Simulation summary

Calculations on KScCrBr6 (C2/c) with r2SCAN+U+rVV10 yield an electron m* (∥ b) of 12 m0 and an effective mass of conduction electrons along a direction inclined 18° to the reciprocal lattice vector a* of 24 m0.

With r2SCAN+rVV10, we obtain for orthorhombic C7H4BrF2NO (P212121) an electron effective mass along the c axis of 5.8 m0, a conduction-band effective mass along a of 6.6 m0 and an electron m* (∥ b) of 11 m0.

With r2SCAN, we obtain for KV3O6(SeO3)2 (P63) a me* in the ab plane of 7.9 m0 and an electron effective mass along the c axis of 27 m0.

With r2SCAN, we obtain for triclinic Ca2MgV2O8·2H2O (P-1) a conduction-band effective mass at 16° from [110] of 2.9 m0, an electron effective mass at 18° from the a axis of 5.7 m0 and an electron effective mass at 4° from c* of 26 m0.

With r2SCAN+rVV10, we obtain for Ag2OsBr6 (R-3) a me* in the ab plane of 4.6 m0 and an electron effective mass along the c axis of 4.2 m0.

With r2SCAN, we obtain for AgSO4 (P-1) an effective mass of electrons at an angle of 44° to the crystallographic b axis of 1.0 m0, an effective mass of conduction electrons along a direction inclined 41° to the reciprocal lattice vector a* of 4.3 m0 and an effective mass of electrons at an angle of 46° to the crystallographic b axis of 41 m0.

With r2SCAN, we obtain for orthorhombic strontium fluoride a conduction-band effective mass along a of 0.48 m0, an electron m* (∥ b) of 0.50 m0 and an electron effective mass along the c axis of 0.53 m0.

With r2SCAN+U, we obtain for triclinic SrFe(CO3)2 (P-1) an electron effective mass at 2° from the a axis of 2.1 m0, a conduction-band effective mass at 27° from [01−1] of 5.1 m0 and an electron effective mass at 17° from c* of 6.7 m0.